Within r²SCAN+U, TiLuO3 [Cc] (remark: the magnetic order is undecided) is found to have a maximum on-site magnetic moment of 0.64 μB, a μ_0M of 0.06 T and an energy of the lowest non-ferromagnetic order relative to the ferromagnetic state of 0.0 meV per magnetic atom. NaTi2Ge2NOF18 [P-1] was studied in r²SCAN, where its atomic volume equals 14 A^3/atom. Hf3Au4In5 [P-43m] was studied in r²SCAN, where its atomic volume equals 23 A^3/atom. Zn2MnTi3N [Fd-3m] was studied in GGA-PBEsol, where its maximum on-site magnetic moment equals 2.62 μB, its μ_0M equals 0.24 T, its abs(P(E_F)) equals 1 % and its energy of the lowest non-ferromagnetic order relative to the ferromagnetic state equals 51 meV per magnetic atom. Co3MnHfSc [R3m] (double counting: fixed, bands: pbesol, kelvin: 600) was studied in PBEsol+DMFT at 600 K with a fixed double counting, paramagnetic, where its energy gap from paramagnetic DMFT equals 0.0 eV, its long-lived local magnetic moment (DMFT) equals 2.05 μB and its instantaneous local moment (DFT+DMFT) equals 2.72 μB. CuZrO3 [Pc] was studied in r²SCAN, where its calculated energy band gap equals 0.5 eV. Within r²SCAN, α-LiAlO2 [R-3m] is found to have a volumetric mass density of 3.42 g cm⁻³, a ΔE vs. competing phases of -82 meV per atom and an atomisation energy per atom of 5.68 eV atom⁻¹. In experiments on it, the density is 3.4 g/cm³ (α, theoretical density). Pt5CrNb [P6/mmm] was studied in r²SCAN, where its ΔE_f equals -0.3 eV atom⁻¹.